Calculated properties

formula; space group; system; method; result; experimental value
hcp Ru; P63/mmc; -; DFT-PBEsol; "unit-cell parameter a 2.689 Å; c-axis lattice parameter 4.249 Å; theoretical density 12.62 g/cm3; average nearest-neighbor distance 2.631 Å; shortest Ru–neighbor distance in the first coordination shell 2.631 Å; longest center-to-vertex distance in the Ru coordination polyhedron 2.689 Å"; a = 2.7, c = 4.27 Å, density 12.36 g/cm³ (298 K, X-ray)
wurtzite CdS; P63mc; at 4.5 GPa; DFT-PBEsol; "unit-cell parameter a 4.042 Å; c-axis lattice parameter 6.587 Å; theoretical density 5.149 g/cm3; average nearest-neighbor distance 2.473 Å; shortest S–neighbor distance in the first coordination shell 2.473 Å; longest center-to-vertex distance in the S coordination polyhedron 2.476 Å"; "CdS (P63mc) at ambient pressure: density 4.82 g/cm³ (300 K); CdS (wurtzite, P63mc) at ambient pressure: a = 4.16, c = 6.76 Å (300 K)"
hexagonal Li3P; P63/mmc; -; DFT-PBEsol; "unit-cell parameter a 4.201 Å; c-axis lattice parameter 7.505 Å; theoretical density 1.500 g/cm3; average nearest-neighbor distance 2.458 Å; longest center-to-vertex distance in the P coordination polyhedron 2.726 Å"; a = 4.273, c = 7.594 Å (Na3As type), density 1.43 g/cm³ (hexagonal)
trigonal TiSiC2; P3m1; -; DFT-PBEsol; "unit-cell parameter a 3.241 Å; c-axis lattice parameter 5.057 Å; theoretical density 3.609 g/cm3; average nearest-neighbor distance 1.913 Å; shortest Ti–neighbor distance in the first coordination shell 1.960 Å; longest center-to-vertex distance in the Ti coordination polyhedron 2.109 Å"; -
MgCdSe2; P3m1; -; DFT-PBEsol; "unit-cell parameter a 4.266 Å; c-axis lattice parameter 13.81 Å; theoretical density 4.497 g/cm3; average nearest-neighbor distance 2.595 Å"; -
tetragonal ordered ZnS0.5Te0.5; P-4m2; +1.5% biaxial strain in the (001) plane; DFT-PBEsol; "unit-cell parameter a 4.112 Å; c-axis lattice parameter 5.585 Å; theoretical density 5.107 g/cm3; average nearest-neighbor distance 2.438 Å; shortest Zn–neighbor distance in the first coordination shell 2.387 Å; longest center-to-vertex distance in the Zn coordination polyhedron 2.593 Å"; -
trigonal GaBP2; P3m1; +1% biaxial strain in the (0001) plane; DFT-PBEsol; "unit-cell parameter a 3.522 Å; c-axis lattice parameter 5.891 Å; theoretical density 3.739 g/cm3; average nearest-neighbor distance 2.082 Å; shortest P–neighbor distance in the first coordination shell 1.975 Å; longest center-to-vertex distance in the P coordination polyhedron 2.335 Å"; -
3C-silicon carbide; -; at 5 GPa; DFT-PBEsol; "unit-cell parameter a 4.325 Å; theoretical density 3.291 g/cm3; average nearest-neighbor distance 1.873 Å; shortest C–neighbor distance in the first coordination shell 1.873 Å; longest center-to-vertex distance in the C coordination polyhedron 1.873 Å; ΔV/V0 -2.146 %"; "SiC (3C, F-43m) at ambient pressure: a = 4.36 Å (300 K); SiC (cubic, F-43m) at ambient pressure: density 3.2 g/cm³ (298 K)"